Calculations on Mn substituting for Ti in Ruddlesden-Popper Sr2TiO4 (I4/mmm) (1 in 5) with HSE06 (remark: doubtful: differences from other cells or methods may come from unequal k-meshes, smearings or other settings) yield a largest spin moment on one atom of 2.728 μB.
With r2SCAN, we obtain for the (010) surface of HgSn3SbAs (P21/m) (8.2 Å film) a mean distance to the nearest neighbour of 2.840 Å, a distance between the film's outermost nuclei of 6.566 Å and a shortest distance between two atoms of 2.679 Å.
With HISS, we obtain for the (010) surface of Cr4N (Fdd2) (9.2 Å film) a work function of 3.55 eV.
Calculations on a neutral Cu vacancy in CuSn2SeS3 (R-3m) (28-atom cell) with HSE06 yield a density of states within about 0.4 eV of the Fermi level of 0.262 states/eV per atom.
Calculations on a (010) slab of monoclinic CoFe2Se4 (C2/m, No. 12) (8.7 Å thick) with PBEsol yield a work function of 4.91 eV.
With LDA, we obtain for Co4SiGe (Pmn21) (remark: doubtful: it includes the strain energy of another functional's geometry) a formation energy of -0.42 eV/atom.
With HISS, we obtain for a (100) slab of tetragonal FePd2Cu (I4/mmm, No. 139) (9.7 Å thick) (remark: doubtful: the cells may be in different spin or electronic states, so their differences needn't come from the stated change) a magnetic moment of 0.99 μB/atom.
With PBEsol, we obtain for monoclinic Ba4Hg2As3P (Cm, No. 8) a formation energy of -0.92 eV/atom.
With PBEsol, we obtain for the point defect Co_Ni (site 1 of 2) in tetragonal RhNi3Al4 (P4/mmm, No. 123) (1 of 12 replaced) a substitution energy of 0.17 eV.
Calculations on orthorhombic MgFe3O5 (Cmcm, No. 63) with PET-OMat-S (machine-learned potential) (remark: not the ground state) yield a shear modulus (Hill average) of 55.26 GPa, a Young's modulus (Hill average) of 148.2 GPa, a highest zone-centre vibration of the computed cell of 620.3 cm⁻¹, a Poisson's ratio (Hill average) of 0.341, a longitudinal speed of sound in a polycrystal of 6.863 km/s and a transverse speed of sound in a polycrystal of 3.376 km/s.
Calculations on the point defect N_O (2-fold site) in α-UH2O4 (1 of 24 replaced) with SevenNet-0 (machine-learned potential) yield a substitution energy of 4.86 eV.
With vdW-DF2, we obtain for the (100) surface of Cd5SSe4 (I-4) (4.8 Å film) (remark: doubtful: it includes the strain energy of another functional's geometry) a surface energy of 0.62 J/m2.
Calculations on the (100) surface of PbSn4S5 (I4) (13.7 Å film) with HISS yield a calculated smallest direct gap of 1.411 eV.
With HISS+SOC, we obtain for a (010) slab of monoclinic RbK2SnSb3 (Cm, No. 8) (8.6 Å thick) (remark: doubtful: it includes the strain energy of another functional's geometry) a surface energy of 0.37 J/m2.
With PBEsol, we obtain for FeAl2Cd4 (C2/m) a volume of 18.1 Å³/atom.
With EAM (force field), we obtain for monoclinic Pd2PtAu7Ag (Cm, No. 8) a volume of 16.3 Å³/atom.